Calculated properties

Task: estimate the PBE result for the HfSiO4(110) surface [#141] (4.7 Å film).
Answer: calculated band gap 4.01 eV
In the lab, bulk HfSiO4 (amorphous) shows a band gap of 6.0 eV.

Q: What does r2SCAN+rVV10 give for Sn2GeSe6 [#12] (remark: doubtful: the gap is so narrow that the bands may be inverted)?
A: The effective mass of electrons is 0.23 m_e.

Q: What does PBEsol give for a (10-10) film of GaAs (about 10 Å thick)?
A: The E_vac − E_VBM is 4.95 eV.

Task: estimate the HSEsol result for a neutral H-site vacancy in Cu4NH [#111] (under +1.2% of biaxial strain in the (001) plane, 24-atom cell) (remark: doubtful: the step to a band edge, which was taken from another method's bands, may not hold here).
Answer: calculated ε(lowest unoccupied) − ε(highest occupied) 0.000 eV

Task: estimate the PET-OMat-S (machine-learned potential) result for Fe2NiC [#9].
Answer: E_f 0.06 eV per atom

Q: What does PBEsol+SOC give for a (010) film of NbWMo (about 9 Å thick (on the ordered crystal's own axes), with Ta for the outermost Mo)?
A: The density of states within about 0.2 eV of the Fermi energy is 0.859 states/eV per atom.

Task: estimate the PBE result for a neutral Al-site vacancy (site 4 of 5) in GaAl5N6 [#8] (36-atom cell).
Answer: total spin magnetic moment of the cell 3.001 μ_B and largest atomic spin magnetic moment 0.425 μ_B

Q: What does PET-OMAD-S (machine-learned potential) give for Ti3Mo3Al2C4 [#156]?
A: The second-order elastic constant C44 is 144.3 GPa and the Poisson's ratio (Voigt–Reuss–Hill average) is 0.237.

Q: What does LDA give for the TiVGe2Si2(110) surface [#22] (4.1 Å film) (remark: doubtful: it includes the strain energy of another functional's geometry)?
A: The specific surface energy is 1.56 J m⁻².

Task: estimate the HSE06+D3(BJ) result for sphalerite-type CdTe.
Answer: calculated largest eigenvalue gap in the neighborhood of the Fermi level 1.422 eV and calculated ε(lowest unoccupied) − ε(highest occupied) 1.422 eV
Experiment gives CdTe (F-43m) a band gap of 1.5 eV (bulk).

Q: What does PBEsol give for CoAg [#129]?
A: The E_f is 0.23 eV per atom.

Q: What does PBE give for KRbMg4As2S2 [#21]?
A: The average volume per atom is 30.5 Å³ per atom.

Task: estimate the PBE result for the tetragonal ZrO2(100) surface (5.3 Å film) (remark: doubtful: it includes the strain energy of another functional's geometry).
Answer: specific surface energy 1.52 J m⁻²
When ZrO2 (tetragonal, P42/nmc) is measured, the mean surface energy is 0.9 J/m² (nanostructure, surface enthalpy, nanocrystalline samples, area from XRD crystallite size, oxide melt solution calorimetry).

Task: estimate the PET-OMAD-S+D3(BJ) (machine-learned potential) result for In2Ga4Se3S3 [#8].
Answer: lowest zone-center optical phonon frequency (negative if imaginary) 47.82 cm⁻¹

Q: What does LDA give for ordered In0.25Ga0.75Sb [#215]?
A: The E_f is -0.12 eV per atom.

Task: estimate the PET-MAD-S 1.6 (machine-learned potential) result for BaSrSi2N4 [#36].
Answer: K_0 104 GPa